Simulation summary

With SCAN, we obtain for In2Al2NAs3 (Amm2) (+2.25% shear strain between [100] and [001]) (remark: doubtful: the average over energy may be far from the value at the Fermi level itself, and can even change the other way) a density of states within about 0.2 eV of the Fermi level of 0.105 states/eV per atom.
With GGA-PBEsol, we obtain for tetragonal lanthanum silver titanium oxide (LaAgTiO<sub>4</sub>) (No. 129) a mean electron mass of 0.64 m_e.
With PET-OMat-S (machine-learned potential), we obtain for tetragonal iron zirconium germanide (Fe<sub>2</sub>ZrGe<sub>2</sub>) (No. 139) (remark: without LO-TO splitting) a top optical phonon of 339 cm-1.
Calculations on monoclinic Ti-Ni-Al compound TiNiAl<sub>4</sub> (No. 13) with HSE yield a density of states within about 0.4 eV of the Fermi level of 0.450 states/eV per atom.